DFT results

Calculations on Sb7Te (space group P3m1) with r2SCAN+rVV10 yield a calculated density of 6.12 g/cm^3, an energy relative to the most stable decomposition products of 114 meV atom⁻¹, a cohesive energy per atom of 2.67 eV atom⁻¹ and a N(E_F) of 0.32 per eV per atom.